Calculated properties

1. MgAl2GeN4 (I-42m): r2SCAN (remark: signs depend on the cell's orientation) ionic contribution to the electro-optic coefficient r63 -0.85 pm/V, ionic contribution to the electro-optic coefficient r41 -0.70 pm/V
2. AgCuAl₂Se₄ (#121): r2SCAN (remark: signs depend on the cell's orientation) ionic contribution to the electro-optic coefficient r63 0.25 pm/V, ionic contribution to the electro-optic coefficient r41 0.49 pm/V
3. HfTi₂Pd₄Sb₄ (#121): r2SCAN (remark: signs depend on the cell's orientation) ionic contribution to the electro-optic coefficient r41 -0.50 pm/V, ionic contribution to the electro-optic coefficient r63 -0.60 pm/V
4. Nb₃Sb₂Te₅ (#217): r2SCAN (remark: signs depend on the cell's orientation) ionic contribution to the electro-optic coefficient r41 0.12 pm/V
5. low-cristobalite AlPO₄ (#20): r2SCAN (remark: signs depend on the cell's orientation) ionic contribution to the electro-optic coefficient r41 -0.21 pm/V, ionic contribution to the electro-optic coefficient r52 -0.11 pm/V, ionic contribution to the electro-optic coefficient r63 0.05 pm/V
6. 19H-SiC (#156): r2SCAN (remark: signs depend on the cell's orientation) ionic contribution to the electro-optic coefficient r51 -0.24 pm/V
7. chalcopyrite BeSiN₂: r2SCAN (remark: signs depend on the cell's orientation) ionic contribution to the electro-optic coefficient r41 0.52 pm/V, ionic contribution to the electro-optic coefficient r63 0.52 pm/V
8. Ba₄Zn₃F₁₄ (#189): r2SCAN (remark: signs depend on the cell's orientation) ionic contribution to the electro-optic coefficient r11 -0.12 pm/V
9. CaInAlF₆ (#149): r2SCAN (remark: signs depend on the cell's orientation) ionic contribution to the electro-optic coefficient r22 0.16 pm/V, ionic contribution to the electro-optic coefficient r41 0.33 pm/V
10. MgAl₂Se₄ (#121): r2SCAN and r2SCAN+rVV10 (remark: signs depend on the cell's orientation) ionic contribution to the electro-optic coefficient r63 -0.11 pm/V, ionic contribution to the electro-optic coefficient r41 -0.25 pm/V
11. wurtzite AlAs: r2SCAN (remark: signs depend on the cell's orientation) ionic contribution to the electro-optic coefficient r33 0.84 pm/V, ionic contribution to the electro-optic coefficient r51 -0.23 pm/V, ionic contribution to the electro-optic coefficient r13 -0.30 pm/V
12. wurtzite BeTe (P63mc): r2SCAN (remark: signs depend on the cell's orientation) ionic contribution to the electro-optic coefficient r33 1.00 pm/V, ionic contribution to the electro-optic coefficient r13 -0.30 pm/V, ionic contribution to the electro-optic coefficient r51 -0.29 pm/V